magnesium dibromide [P42/mnm] by PBEsol+D3(BJ)-ATM → static relative permittivity 8.7